PdGeTeO6 (P312, #149) by r²SCAN => calculated band gap 1.89 eV
Zn4KP3 (R-3m, #166) by HSE06 => calculated band gap 1.20 eV
OsO2 (osmium(IV) oxide) (Fm-3m, #225) by HSE06 => calculated direct band gap 3.26 eV
Co7PN (F-43m, #216) by PBE => maximum on-site magnetic moment 1.95 Bohr magnetons, net magnetization 1.05 T, abs((N_↑ − N_↓)/(N_↑ + N_↓)) at EF 41 %, energetic preference for ferromagnetism over the lowest-lying alternative ordering 25 meV per magnetic atom